Simulation summary

Q: What does DFT-PBE give for the (10-10) surface of SiC (space group P63/mmc) (9.9 Å film)?
A: The density of states within about 0.2 eV of the Fermi level is 0.415 states/eV per atom.